At the MACE-MPA-0 (machine-learned potential) level, orthorhombic Au$_{4}$Ru$_{4}$MoTa$_{3}$ [No. 44] shows a formation energy of -0.1 eV per atom.